We ran ωB97X-D3(BJ) on the gas-phase reaction Al(CH3)3 + Si(NH2)4 → Al(CH3)2(NH2) + Si(CH3)(NH2)3 (second reactant: a molecular model of an amino group; surface modeled: silicon nitride) and found that its d(Al-C) for the reacting bond of reactant 1 is 1.96 Å, its MBO of the reacting Al–C bond in reactant 1 is 1.05, its Hirshfeld charge of Al in the first reactant is 0.59 e, its length of the silicon–nitrogen bond that reacts in the second reactant is 1.72 Å, its BO_Mayer(Si–N) of the reacting bond in reactant 2 is 1.18 and its Hirshfeld charge on Si in the second reactant is 0.46 e.
When the reactant complex of the gas-phase ligand exchange Al(CH3CH(CH3)O)(CH3)2 + AlH3 → AlH(CH3CH(CH3)O)(CH3) + AlH2(CH3) (spin multiplicity 1) is calculated with ωB97X-D3(BJ), the scissile Al–C bond distance is 1.95 Å, the Mayer bond order of the Al–C bond broken in the reaction is 1.13, the scissile Al–H bond distance is 1.73 Å, the Mayer bond order of the Al–H bond broken in the reaction is 0.51, the Al–H distance (bond formed in the reaction) is 1.77 Å and the Mayer bond order of the Al–H bond formed in the reaction is 0.43.
When gaseous AlMe2(OPh)⁻ (doublet, anion of: dimethyl(phenoxo)aluminium) is calculated with ωB97X-D3(BJ), the r(Al-C) (center to ligand) is 2.006 Å, the aluminum–oxygen distance is 1.816 Å, the C–Al–C valence angle is 112 deg, the smallest ∠(C–Al–O) is 104 deg and the max. bond angle C-Al-O is 109 deg.
When gaseous Al(CH2Ph)Cl2 (name: (benzyl)dichloroaluminium) is calculated with ωB97X-D3(BJ), the r(Al-C) (center to ligand) is 1.933 Å, the r(Al-Cl) (center to ligand) is 2.085 Å, the θ_C-Al-Cl is 121 deg and the Cl–Al–Cl valence angle is 118 deg.